SnSiC2 [Cm] by PBE+D3 (remark: doubtful: it includes the strain energy of another functional's geometry) -> enthalpy of mixing ΔH_mix from the P63mc end members SiC and SnC 41.38 meV/atom